According to CAM-B3LYP, SnTiBa2O6 in Fm-3m, No. 225 (at a pressure of 6 GPa) has a computed bandgap energy of 8.04 eV.
At the HLE17 level, MoW3S4O4 in Pm, No. 6 shows a computed bandgap energy of 0.76 eV.
According to hybrid DFT (HSE06), barium sulphide in P63/mmc, No. 194 has a computed bandgap energy of 2.88 eV. As measured, BaS (NaCl type, Fm-3m) has a band gap of 3.81 eV (single crystal, 2 K, indirect, X conduction band to Gamma valence band).
At the DFT (r2SCAN) level, MoNb2TaC4 in Pmm2 shows a computed bandgap energy of 0.00 eV.
At the DFT (LDA) level, Ga3B2NP4 in R3m, No. 160 shows a computed bandgap energy of 0.00 eV.
At the vdW-DF-cx level, Mo2WHfSe8 in C2, No. 5 shows a computed bandgap energy of 0.00 eV.
According to HLE17, ScLa3S in Pm-3m, No. 221 has a computed bandgap energy of 0.00 eV.
According to hybrid DFT (HSE06), GeV2S4Se2 in P-3m1 (remark: doubtful) has a computed bandgap energy of 0.26 eV.
At the HSEsol level, PtLaSb in F-43m, No. 216 shows a computed bandgap energy of 0.76 eV.
At the DFT-PBEsol level, Ga2AlP3 in C222 (on the lattice of Ga2AlAs3) shows a computed bandgap energy of 1.23 eV.
According to PBEsol+DMFT, RuLaGe in P63/mmc, No. 194 has a computed bandgap energy of 0.00 eV.
At the hybrid DFT (HSE06) level, Zn2Cd4Se3STe2 in C2, No. 5 shows a computed bandgap energy of 1.43 eV.
According to DFT-PBEsol, TaGa2AsO8 in Cmmm, No. 65 has a computed bandgap energy of 1.05 eV.
According to DFT (LDA), BiBa2SbO2Te3 in Cm, No. 8 has a computed bandgap energy of 0.87 eV.
According to hybrid DFT (HSE06), FeCaSrBaO5 in Imm2, No. 44 has a computed bandgap energy of 0.00 eV.
At the TM level, GaIn3P3As in Pm, No. 6 shows a computed bandgap energy of 0.70 eV.